Simulation summary

formula & space group & case & functional & remark & result \\
\hline
InGaZnO4 & P2/m & Al on Ga's site next to a vacancy of Zn, with its cations ordered, net spin 1 μB at charge -1 and 0 μB at charge -2 & HISS & one charge is never the lowest (negative U) & mass-weighted displacement ΔQ between the charge states (-1/-2) 4.09 amu^½ Å; largest displacement of an atom between the charge states (-1/-2) 0.28 Å \\
N on Si's site near the interface of pseudomorphic Si0.5Ge0.5 on Si(001) & - & in the silicon, 3.1 Å away from interface 1 & TASK & one site in one model; shallow levels aren't counted & stable charge with the Fermi level at the VBM of Si0.5Ge0.5 0.00 e; stable charge with the Fermi level at the CBM of Si0.5Ge0.5 -1 e \\